Computed values

formula & space group & system & functional & remark & result \\
\hline
a-InGaZnO (In:Ga:Zn = 2:3:1) & - & Ga atom (bonded to 4 O; 3.37 Å from the defect) at an O vacancy holding two H (charge +2; as one H on metal and a hydroxyl; the missing O was bonded to 2 In, 1 Ga and 1 Zn; nearest metals Ga at 1.8 Å, In at 2.2 Å, Zn at 2.5 Å, In at 2.5 Å and In at 3.6 Å) & LAK on r²SCAN geometries & such values missed their lab check; a learned potential made the glass & quadrupole coupling C_Q of ⁷¹Ga 12.1 MHz \\
bare Ir(111) & - & O atom (bonded to N, and to Ir of the surface) of intact adsorbed N2O, coverage 0.98 per nm² & r²SCAN ΔSCF on r²SCAN+rVV10 geometries & at best metastable, as a reacted form is lower & core-level O 1s binding energy (from the Fermi level, calibrated to one measured line) 530.33 eV \\
Al₂O₃ glass & - & reaction Al-O + HF → Al-F + H-O of one molecule with one Al-O bond, one typical reaction site, bond length 1.91 Å, first shell of the attacked Al: 5 O, of the leaving O: 4 Al at 91°, 92° and 156° to the bond & PBE0-D3(BJ) on r²SCAN+rVV10 geometries & the same calculation in r2SCAN+rVV10 missed its lab check on reaction energies; a learned potential made the glass; the search is unsure in glasses with a metal; the molecule splits at another bond first; the attacked bond doesn't fully break & reaction energy (from the free gas and the empty glass, negative if favourable) 0.32 eV \\
a vacancy of N at the 180° domain wall on (21-30) in wurtzite AlN & - & an IDB* with a kink every 2½ cells, whose step moves those kinks, at -2% biaxial strain across the polar axis, charge +1, one defect per 81 Å² of wall & HSE06 on r²SCAN+rVV10 geometries & not checked against measurements; uncorrected for its images' field, which can attract the wall & barrier for the wall to step through the defect (easier direction) 0.749 eV; barrier for the wall to step through the defect (harder direction) 0.753 eV; highest overall climb for the wall to pass the defect (easier direction) 1.513 eV; highest overall climb for the wall to pass the defect (harder direction) 1.550 eV \\
gas-phase reaction ZrMe4 + H2S → ZrMe3(SH) + CH4 & - & - & transition-state theory on ωB97M(2)//PBE0-D3(BJ) & not checked against measurements; the barrier from the reactants' complex may be much higher & log10 of the rate per molecule in s⁻¹ under 100 Pa of the co-reactant (200 °C) 0.3; log10 of the rate per molecule in s⁻¹ under 100 Pa of the co-reactant (300 °C) 0.8; log10 of the rate per molecule in s⁻¹ under 100 Pa of the co-reactant (400 °C) 1.2 \\
gas-phase addition of SiH₄ to MoO₂Br₂ to form Mo(SiH₃O)(OH)Br₂ & - & - & ωB97X-D3(BJ) & - & Hirshfeld charge on the Mo in the product 0.72 e; Hirshfeld charge on the Si in the product 0.38 e \\
clean Ru(0001) & - & reaction Cl* + SiMe3* → SiMe3Cl (ligand's removal by a reducing agent's fragment; following SiMe3Cl → SiMe3* + Cl*; the grafted Si is bonded to three Ru of the surface), cell cross-section 1.01 nm² parallel to the surface & rev-vdW-DF2//r²SCAN+rVV10 & not checked against measurements & reaction energy (to the separated products) 1.90 eV; reaction energy (to the adsorbed products, before desorption) 1.22 eV; desorption energy of the gaseous product 0.68 eV \\
Sc5Pd4Si6 & Immm & r2SCAN structure, axes a < b < c & r²SCAN & - & ballistic conductance per area (across the (001) plane) 0.138 ×10¹⁵ S/m²; ballistic conductance per area (across the (100) plane) 0.271 ×10¹⁵ S/m²; ballistic conductance per area (across the (010) plane) 0.193 ×10¹⁵ S/m²; ballistic conductance per area (across the (110) plane) 0.259 ×10¹⁵ S/m²; ballistic conductance per area (across the (101) plane) 0.263 ×10¹⁵ S/m²; ballistic conductance per area (across the (011) plane) 0.180 ×10¹⁵ S/m² \\
underdense amorphous InGaZnO₄ of density 5.24 g/cm³ & - & O atom (neighbours Ga at 1.93 Å (which has 5 O), Zn at 1.97 Å (4 O), In at 2.18 Å (5 O), In at 2.34 Å (4 O); 4.65 Å from the defect) at an O vacancy holding one H (charge 0; as H on metal; the missing O was bonded to 1 In, 1 Ga and 1 Zn; nearest metals Ga at 1.7 Å, Zn at 1.9 Å, Zn at 2.9 Å, In at 3.1 Å and In at 3.6 Å) & r²SCAN & a learned potential made the glass; it may ionize in a larger cell & net s spin on the atom (in its PAW sphere) 0.006 electrons; net p spin on the atom (in its PAW sphere) 0.034 electrons \\
single germanium solute atom on a substitutional site 2.4 Å below the (111) surface of aluminum & - & - & BEEF-vdW on rescaled rev-vdW-DF2 geometries & the same calculation in rev-vdW-DF2 missed its lab check on pure metals & substitution energy (Ge taken from solid Ge, Al returned to solid Al) 0.46 eV; segregation energy (from the like site 4.7 Å deep, negative if this site is favored) -0.05 eV \\
β-Si₃N₄(0001) surface with 6.0 NH₂ and 6.0 NH groups per nm² & - & etch step (*N)2(*NH)SiF + CHF3(g) → (*N)2SiF2 + *NH(CHF2) (CHF3 breaking the Si-N back bond (to *NH)), simulation cell with a 1.50 nm² cross-section parallel to the surface & RPBE//r²SCAN+rVV10 & not checked against measurements; other bonds change too & reaction energy (from the separated reactants to the product, at the best site found) 3.31 eV \\
charge-compensated Al/Sc co-doped polar orthorhombic ZrO₂ (Pca2_1) with Al on 6.25% and Sc on 6.25% of cation sites and vacancies on 3.12% of O sites & - & unstressed, disorder represented by a single Zr₂₈Al₂Sc₂O₆₂ quasirandom cell & r²SCAN+rVV10 & a more distorted form of the stress-free polar phase is lower; linear only in small fields & mean static permittivity (at fixed strain) 31.2; static permittivity along the long axis a (at fixed strain) 20.5; static permittivity along b (at fixed strain) 27.3; static permittivity along the polar axis c (at fixed strain) 45.6 \\